- La3Ni2B14 (I4/mmm): r2SCAN bulk modulus 175 GPa
- CaCo2Ni3 (P6/mmm): r2SCAN ρ 6.70 g/cc, signed distance to the hull of all other phases (positive above) 122 meV/atom, cohesive energy Ec 4.20 eV per atom, D(EF) 1.39 per eV per atom
- Li2Hg2S3 (I213): HSE06+D3 cell volume per atom 24.1 Å3/atom
- V2SIBr (P2/m): r2SCAN+rVV10 maximum local magnetic moment 2.37 Bohr magnetons, spontaneous magnetization 0.00 T, magnetic energy difference ΔE = E_other − EFM (lowest-energy other order) -189 meV per magnetic atom
- Ba2Be2SbAs3 (Imm2): PBE cell volume per atom 24.4 Å3/atom
- Ba2TaO3N (I4mm): DD-r2SCANH with spin-orbit coupling calculated energy gap 2.92 eV
- Hf2Be3Ga (R-3m), no spin: r2SCAN modulus of rigidity 91 GPa, modulus of elasticity in tension 220 GPa
- PaTiSe4 (P2/m): r2SCAN+rVV10 maximum local magnetic moment 0.66 Bohr magnetons, spontaneous magnetization 0.07 T, magnetic energy difference ΔE = E_other − EFM (lowest-energy other order) 3 meV per magnetic atom